Calculated properties

compound & symmetry & system & method & computed smallest direct gap [eV] \\
\hline
Zn$_4$Se$_2$STe & #6 & under biaxial strain of +0.75% in the (010) plane & HSE06@PBE & 1.606 \\